DFT results

| formula | space group | theory | result |
|---|---|---|---|
| Mg₂HgO₃ | #12 | r2SCAN+rVV10 | heat of formation -2.15 eV/atom |
| Mg2FeCoGe2 | P-4m2 | r2SCAN | maximum local magnetic moment 2.76 Bohr magnetons; magnetic polarization J 0.00 T; spin polarization ratio at the Fermi energy (absolute value) 0.00 % |
| Fe₃O₄ | #11 | r2SCAN+U | energy gain of the FM state over the most stable alternative spin configuration -171 meV per magnetic atom |
| TlWO₃ | #88 | r2SCAN+U | mean atomic volume 14.8 A^3/atom |